Simulation summary

At the PBEsol on HSE06 geometries level, a complex of Si-site C and O-site C (CSi–CO) in alpha-quartz silica (space group P3₂21) (charge +1, spin 1/2, about C1 symmetry, nucleus: Si with 4 O at 1.59 to 1.70 Å, 4.01 Å from the atom with the most spin) (remark: the isotropic part lacks core polarization) shows an isotropic ²⁹Si hyperfine coupling a of -6.16 MHz and an axial ²⁹Si hyperfine coupling b (A∥ = a + 2b) of -0.86 MHz.
According to r2SCAN on HSE06 geometries, a complex of the H interstitial and Si-site B (Hᵢ–B_Si) in 4H-silicon carbide (space group P6₃mc) (4H polytype, charge -1, spin 1/2, on the hexagonal site of Si, about C3v symmetry, nucleus: Si with 4 C at 1.87 to 1.91 Å, 2.55 Å from the atom with the most spin, mean of 3 alike) (remark: the isotropic part lacks core polarization) has an isotropic ²⁹Si hyperfine coupling a of -26.4 MHz and an axial ²⁹Si hyperfine coupling b (A∥ = a + 2b) of -1.88 MHz.
According to HSE06, a lattice vacancy (VSi) in diamond cubic silicon (space group Fd-3m) (charge +1, spin 1/2, about D2d symmetry, nucleus: Si with 4 Si at 2.34 to 2.39 Å, 2.35 Å from the atom with the most spin, mean of 8 alike) (remark: the ground state is unsure; may not be the lowest state of this charge; not fully relaxed; not the lowest state that a search found; the isotropic part lacks core polarization) has an isotropic ²⁹Si hyperfine coupling a of -7.48 MHz and an axial ²⁹Si hyperfine coupling b (A∥ = a + 2b) of -2.67 MHz.
According to PBEsol on HSE06 geometries, Si-site Cr (CrSi) in β-silicon nitride (space group P6₃/m) (charge -2, spin 2, about Cs symmetry, nucleus: Si with 4 N at 1.64 to 1.76 Å, 3.08 Å from the atom with the most spin, mean of 2 alike) (remark: the isotropic part lacks core polarization) has an isotropic ²⁹Si hyperfine coupling a of -9.71 MHz and an axial ²⁹Si hyperfine coupling b (A∥ = a + 2b) of -0.45 MHz.
According to r2SCAN on HSE06 geometries, a complex of the F interstitial and the Ge vacancy (Fᵢ–V_Ge) in zinc blende Si₀.₅Ge₀.₅ (an ordered alloy, charge -1, spin 1, about Cs symmetry, nucleus: Si with 1 F at 1.63 Å and 3 Si at 2.34 Å, part of the defect, 4.12 Å from the atom with the most spin) (remark: the isotropic part lacks core polarization) has an isotropic ²⁹Si hyperfine coupling a of -0.83 MHz and an axial ²⁹Si hyperfine coupling b (A∥ = a + 2b) of 0.24 MHz.